Q: What does r2SCAN meta-GGA give for an In atom (bonded to 5 O; 2.79 Å from the defect) at interstitial H (charge -1; as a hydroxyl; nearest metals Zn at 2.6 Å, In at 2.7 Å, In at 2.8 Å, Zn at 2.9 Å and Zn at 2.9 Å) in amorphous indium-zinc oxide (1:3 In:Zn) (remark: such values missed their lab check, which had only other elements; a learned potential made the glass; it may ionize in a larger cell; metals trap two of the electrons, and in HSE06 such forms are almost never as stable as charge +1)?
A: The C_Q(¹¹⁵In) is 81 MHz and the EFG tensor asymmetry is 0.32.

Task: estimate the r2SCAN with semicore states result for an In atom (bonded to 4 O at 2.04 to 2.28 Å) in a-InGaZnO4 (low density, 5.24 g/cc) (defect-free, melt-quenched sample 2) (remark: such values missed their lab check, which had only other elements; a learned potential made the glass).
Answer: C_Q(¹¹⁵In) -476 MHz

Task: estimate the HSE06 on r2SCAN geometries result for an In atom (bonded to 6 O; 3.74 Å from the defect) at an O vacancy (charge 0; the missing O was bonded to 1 In, 2 Ga and 1 Zn; nearest metals In at 1.7 Å, Ga at 2.0 Å, Zn at 2.1 Å, Ga at 2.2 Å and In at 3.7 Å) in amorphous In-Ga-Zn oxide (In:Ga:Zn = 3:1:2) (remark: such values missed their lab check, which had only other elements; a learned potential made the glass; it may ionize in a larger cell; the sign means little, as η is near 1).
Answer: C_Q(¹¹⁵In) 119 MHz

Task: estimate the HSE06 on r2SCAN geometries result for an In atom (bonded to 6 O; 3.85 Å from the defect) at interstitial H (charge -1; as a hydroxyl; nearest metals In at 2.6 Å, In at 2.6 Å, In at 3.2 Å, Ga at 3.2 Å and In at 3.3 Å) in amorphous indium-gallium oxide (3:1 In:Ga) (remark: such values missed their lab check, which had only other elements; a learned potential made the glass; it may ionize in a larger cell; metals trap two of the electrons, and in HSE06 such forms are almost never as stable as charge +1).
Answer: C_Q(¹¹⁵In) -122 MHz